We ran DFT (LDA) on Ag3InAl6 (space group P-3m1) (remark: doubtful) and found that its D(E) averaged from about 0.2 eV below to about 0.2 eV above E_F is 0.344 states/eV per atom.
When Ni6Ge2Si (space group P-62m) (+2% (0001) biaxial strain, out-of-plane dimension fixed) is calculated with DFT-PBEsol, the D(E) averaged from about 0.2 eV below to about 0.2 eV above E_F is 0.362 states/eV per atom, the energy difference ΔE with respect to the unstrained lattice is 12.66 meV/atom and the mean in-plane stress σ_∥ (positive = tensile) is 8.389 GPa.
When Hf2TiN3 (space group Immm) is calculated with DFT (r2SCAN), the D(E) averaged from about 0.2 eV below to about 0.2 eV above E_F is 0.375 states/eV per atom.
When CaAuAl (space group P-62m) is calculated with OFR2, the D(E) averaged from about 0.2 eV below to about 0.2 eV above E_F is 0.570 states/eV per atom.